{"formula": "monoclinic copper selenite", "sg": "C2/m, no. 12", "xc": "r2SCAN+rVV10", "in-plane electron mass [m_0]": 4.3, "electron effective mass for density of states calculations [m_0]": 7.2, "CB effective density of states at 300 K [cm^-3]": 4.8e+20, "CB1–CB2 separation within the CBM spin channel [eV]": 2.30, "effective mass (holes) [m_0]": 2.6, "in-plane hole effective mass m*h,∥ [m_0]": 2.0}
{"formula": "CdSe6Br2", "sg": "C2/m", "xc": "r2SCAN+rVV10", "in-plane electron mass [m_0]": 0.90, "electron effective mass for density of states calculations [m_0]": 1.3, "CB effective density of states at 300 K [cm^-3]": 3.6e+19, "energy separation between the two lowest conduction bands [eV]": 0.55, "effective mass (holes) [m_0]": 2.9, "in-plane hole effective mass m*h,∥ [m_0]": 2.9}
{"formula": "monoclinic NiMn2Cl6", "sg": "C2/m, no. 12", "xc": "r2SCAN+U+rVV10", "in-plane electron mass [m_0]": 4.9, "electron effective mass for density of states calculations [m_0]": 13, "CB effective density of states at 300 K [cm^-3]": 1.2e+21, "CB1–CB2 separation within the CBM spin channel [eV]": 0.00, "effective mass (holes) [m_0]": 4.0, "in-plane hole effective mass m*h,∥ [m_0]": 2.9}
{"formula": "monoclinic AsPO4", "sg": "P21/m, no. 11", "xc": "r2SCAN+rVV10", "in-plane electron mass [m_0]": 2.4, "electron effective mass for density of states calculations [m_0]": 2.2, "CB effective density of states at 300 K [cm^-3]": 8.1e+19, "energy separation between the two lowest conduction bands [eV]": 0.29, "effective mass (holes) [m_0]": 1.1, "in-plane hole effective mass m*h,∥ [m_0]": 0.92}
{"formula": "orthorhombic Pr(ClO3)3·2H2O", "sg": "P212121, no. 19", "xc": "r2SCAN+rVV10", "in-plane electron mass [m_0]": 6.5, "electron effective mass for density of states calculations [m_0]": 6.3, "CB effective density of states at 300 K [cm^-3]": 3.9e+20, "energy separation between the two lowest conduction bands [eV]": 0.00, "effective mass (holes) [m_0]": 14, "effective hole mass for density of states calculations [m_0]": 17}
{"formula": "triclinic copper nitrate", "sg": "P-1, no. 2", "xc": "r2SCAN+rVV10", "in-plane electron mass [m_0]": 6.4, "electron effective mass for density of states calculations [m_0]": 11, "CB effective density of states at 300 K [cm^-3]": 8.7e+20, "CB1–CB2 separation within the CBM spin channel [eV]": 1.59, "energy distance to the bottom of the conduction band of opposite spin [eV]": 1.54, "effective mass (holes) [m_0]": 4.7}
{"formula": "Sc2PuCl6", "sg": "C2/m", "xc": "r2SCAN+rVV10", "in-plane electron mass [m_0]": 3.4, "electron effective mass for density of states calculations [m_0]": 7.8, "CB effective density of states at 300 K [cm^-3]": 5.5e+20, "CB1–CB2 separation within the CBM spin channel [eV]": 0.01, "effective mass (holes) [m_0]": 3.1, "in-plane hole effective mass m*h,∥ [m_0]": 4.0}
{"formula": "orthorhombic SiAsSe", "sg": "Pnna, no. 52", "xc": "r2SCAN+rVV10", "in-plane electron mass [m_0]": 0.81, "electron effective mass for density of states calculations [m_0]": 2.8, "CB effective density of states at 300 K [cm^-3]": 1.2e+20, "energy separation between the two lowest conduction bands [eV]": 0.00, "effective mass (holes) [m_0]": 1.6, "in-plane hole effective mass m*h,∥ [m_0]": 1.7}
{"formula": "triclinic LuSe2Br2", "sg": "P-1, no. 2", "xc": "r2SCAN+rVV10", "in-plane electron mass [m_0]": 5.8, "electron effective mass for density of states calculations [m_0]": 6.8, "CB effective density of states at 300 K [cm^-3]": 4.5e+20, "energy separation between the two lowest conduction bands [eV]": 1.18, "effective mass (holes) [m_0]": 4.5, "in-plane hole effective mass m*h,∥ [m_0]": 5.5}
{"formula": "LiUI4", "sg": "C2/m", "xc": "r2SCAN+rVV10", "in-plane electron mass [m_0]": 0.92, "electron effective mass for density of states calculations [m_0]": 1.4, "CB effective density of states at 300 K [cm^-3]": 4.2e+19, "CB1–CB2 separation within the CBM spin channel [eV]": 0.54, "effective hole mass for density of states calculations [m_0]": 20, "valence band effective density of states Nv at 300 K [cm^-3]": 2.3e+21}
{"formula": "monoclinic UGeSe4", "sg": "P2/m, no. 10", "xc": "r2SCAN+rVV10", "in-plane electron mass [m_0]": 2.9, "electron effective mass for density of states calculations [m_0]": 14, "CB effective density of states at 300 K [cm^-3]": 1.3e+21, "energy separation between the two lowest conduction bands [eV]": 0.00, "effective mass (holes) [m_0]": 1.3, "in-plane hole effective mass m*h,∥ [m_0]": 0.94}
{"formula": "monoclinic SrYbI4", "sg": "P2/m, no. 10", "xc": "r2SCAN+rVV10", "in-plane electron mass [m_0]": 0.48, "electron effective mass for density of states calculations [m_0]": 0.76, "CB effective density of states at 300 K [cm^-3]": 1.7e+19, "energy separation between the two lowest conduction bands [eV]": 0.13, "effective hole mass for density of states calculations [m_0]": 49, "valence band effective density of states Nv at 300 K [cm^-3]": 8.6e+21}
{"formula": "triclinic C12H40As2Mn3N8S8", "sg": "P-1, no. 2", "xc": "r2SCAN+rVV10", "in-plane electron mass [m_0]": 0.95, "electron effective mass for density of states calculations [m_0]": 2.6, "CB effective density of states at 300 K [cm^-3]": 1.1e+20, "CB1–CB2 separation within the CBM spin channel [eV]": 0.25, "effective hole mass for density of states calculations [m_0]": 10, "valence band effective density of states Nv at 300 K [cm^-3]": 8.2e+20}
{"formula": "monoclinic KTlO", "sg": "C2/m, no. 12", "xc": "r²SCAN", "in-plane electron mass [m_0]": 0.47, "electron effective mass for density of states calculations [m_0]": 0.68, "CB effective density of states at 300 K [cm^-3]": 1.4e+19, "energy separation between the two lowest conduction bands [eV]": 1.44, "effective mass (holes) [m_0]": 1.7, "in-plane hole effective mass m*h,∥ [m_0]": 1.9}
{"formula": "orthorhombic C8H6CdCl2N4", "sg": "Cmcm, no. 63", "xc": "r2SCAN+rVV10", "in-plane electron mass [m_0]": 3.3, "electron effective mass for density of states calculations [m_0]": 5.5, "CB effective density of states at 300 K [cm^-3]": 3.2e+20, "energy separation between the two lowest conduction bands [eV]": 0.46, "effective mass (holes) [m_0]": 4.2, "in-plane hole effective mass m*h,∥ [m_0]": 3.3}
{"formula": "monoclinic MgMn2I6", "sg": "C2/m, no. 12", "xc": "r2SCAN+U+rVV10", "in-plane electron mass [m_0]": 0.99, "electron effective mass for density of states calculations [m_0]": 3.7, "CB effective density of states at 300 K [cm^-3]": 1.8e+20, "CB1–CB2 separation within the CBM spin channel [eV]": 0.19, "effective mass (holes) [m_0]": 1.2, "in-plane hole effective mass m*h,∥ [m_0]": 0.82}
{"formula": "monoclinic C16H6O8Pb2", "sg": "C2/m, no. 12", "xc": "r2SCAN+rVV10", "in-plane electron mass [m_0]": 0.65, "electron effective mass for density of states calculations [m_0]": 2.2, "CB effective density of states at 300 K [cm^-3]": 8e+19, "energy separation between the two lowest conduction bands [eV]": 0.28, "effective mass (holes) [m_0]": 1.4, "in-plane hole effective mass m*h,∥ [m_0]": 0.96}
{"formula": "monoclinic CrUS4", "sg": "P2/m, no. 10", "xc": "r2SCAN+rVV10", "in-plane electron mass [m_0]": 4.5, "electron effective mass for density of states calculations [m_0]": 5.9, "CB effective density of states at 300 K [cm^-3]": 3.6e+20, "CB1–CB2 separation within the CBM spin channel [eV]": 0.02, "energy distance to the bottom of the conduction band of opposite spin [eV]": 0.57, "effective mass (holes) [m_0]": 18}
{"formula": "triclinic Sr(OH)Cl·4H2O", "sg": "P-1, no. 2", "xc": "r2SCAN+rVV10", "in-plane electron mass [m_0]": 0.50, "electron effective mass for density of states calculations [m_0]": 0.52, "CB effective density of states at 300 K [cm^-3]": 9.4e+18, "energy separation between the two lowest conduction bands [eV]": 2.10, "effective mass (holes) [m_0]": 13, "in-plane hole effective mass m*h,∥ [m_0]": 10}
{"formula": "monoclinic Ga2AlTe3", "sg": "C2/m, no. 12", "xc": "r2SCAN+rVV10", "in-plane electron mass [m_0]": 0.38, "electron effective mass for density of states calculations [m_0]": 1.1, "CB effective density of states at 300 K [cm^-3]": 2.9e+19, "energy separation between the two lowest conduction bands [eV]": 0.16, "effective mass (holes) [m_0]": 0.67, "in-plane hole effective mass m*h,∥ [m_0]": 0.94}
{"formula": "monoclinic Na2SrP2S6·8H2O", "sg": "C2/c, no. 15", "xc": "r2SCAN+rVV10", "in-plane electron mass [m_0]": 1.1, "electron effective mass for density of states calculations [m_0]": 1.1, "CB effective density of states at 300 K [cm^-3]": 3e+19, "energy separation between the two lowest conduction bands [eV]": 0.25, "effective mass (holes) [m_0]": 10, "in-plane hole effective mass m*h,∥ [m_0]": 8.6}
{"formula": "monoclinic PtGe2Te2Se2", "sg": "C2/m, no. 12", "xc": "r2SCAN+rVV10", "in-plane electron mass [m_0]": 0.11, "electron effective mass for density of states calculations [m_0]": 0.12, "CB effective density of states at 300 K [cm^-3]": 1e+18, "energy separation between the two lowest conduction bands [eV]": 1.29, "effective mass (holes) [m_0]": 0.39, "in-plane hole effective mass m*h,∥ [m_0]": 0.34}
{"formula": "monoclinic NaGeCl3", "sg": "P21/c, no. 14", "xc": "r2SCAN+rVV10", "in-plane electron mass [m_0]": 0.56, "electron effective mass for density of states calculations [m_0]": 3.3, "CB effective density of states at 300 K [cm^-3]": 1.5e+20, "energy separation between the two lowest conduction bands [eV]": 0.00, "effective mass (holes) [m_0]": 1.2, "in-plane hole effective mass m*h,∥ [m_0]": 1.0}
{"formula": "krautite (MnHAsO4·H2O)", "xc": "r2SCAN+U+rVV10", "in-plane electron mass [m_0]": 0.46, "electron effective mass for density of states calculations [m_0]": 0.45, "CB effective density of states at 300 K [cm^-3]": 7.6e+18, "CB1–CB2 separation within the CBM spin channel [eV]": 0.44, "energy distance to the bottom of the conduction band of opposite spin [eV]": 0.00, "effective mass (holes) [m_0]": 2.9}